rev-vdW-DF2 run on NiCp(NO) adsorbed on Al/Ni-terminated NiAl(110) precovered with 12.8 Al per nm², 0.94 nm² cell (remark: the surface itself rearranges) finished: shortest bond from adsorbate Ni to surface Al = 2.40 Å, shortest bond from adsorbate C to surface Al = 2.13 Å, shortest bond from adsorbate N to surface Al = 1.96 Å, shortest bond from adsorbate O to surface Al = 1.78 Å, longest C-C bond length within the adsorbate = 1.47 Å, Ni-C bond length within the adsorbate = 2.30 Å